Calculated properties

Task: estimate the r2SCAN + spin-orbit coupling result for C6H16Cl2P2Sn (#2).
Answer: valence spin splitting 0.00 meV, valence spin splitting coefficient α 0.00 eV Å, conduction spin splitting 0.00 meV and conduction spin splitting coefficient α 0.00 eV Å

Q: What does r2SCAN+U+rVV10 give for TlGeVI6 (#149)?
A: The largest spin moment within a sphere is 2.47 μB.

Task: estimate the r2SCAN result for Sc5Ir (#12).
Answer: states at Fermi level with spin-orbit coupling 0.78 per eV per atom and cohesive energy with spin-orbit coupling 4.78 eV/atom

Q: What does r2SCAN give for Y12Ni6Bi (#204) (remark: metallic, and in good metals electrons carry most of the heat)?
A: The bulk over shear modulus is 2.07, the longitudinal sound speed is 4.08 km/s, the transverse sound speed is 2.21 km/s, the mean sound speed is 2.47 km/s, the Debye temperature is 253 K and the minimum lattice thermal conductivity is 0.56 W/(m K).

Task: estimate the r2SCAN result for MgMnGe (#62).
Answer: magnetic moment 0.00 μB/atom

Task: estimate the r2SCAN result for Ba2SrAg2 (#127).
Answer: unscreened plasma energy of free electrons 2.23 eV, lowest plasmon 4.55 eV, width of clear window above plasmon 0.00 eV, plasmonic quality −ε1/ε2 at 633 nm 0.93, sunlight absorbed by an opaque piece 39 % and daylight through a 10 nm film 51 %

Q: What does HSE06 give for AgAuGa2Te4 (#82)?
A: The theoretical least direct gap is 0.75 eV, the theoretical band gap with spin-orbit coupling is 0.54 eV and the theoretical least direct gap with spin-orbit coupling is 0.54 eV.

Q: What does r2SCAN+rVV10 shifted to the HSE06 gap give for Sn2GeTe3 (#6)?
A: The refractive index at long wavelengths is 6.13, the electronic permittivity is 37.5, the refractive index at 589 nm is 4.71, the birefringence at long wavelengths is 0.287, the birefringence at 589 nm is 0.756 and the onset of direct absorption at 1 per μm is 0.55 eV.